TiMoCl6 [P312] (double counting: following, kelvin: 600) was studied in PBEsol+DMFT at 600 K, paramagnetic, where its DMFT band gap in the paramagnetic phase equals 0.8 eV, its largest dynamically screened local magnetic moment along a single axis in the paramagnetic phase (DMFT) equals 2.8 Bohr magnetons and its maximum instantaneous local moment along a single axis (DMFT) equals 3.00 Bohr magnetons.

Within r²SCAN, Rb2CaH4 [I4/mmm] is found to have an E_form of -0.4 eV/atom.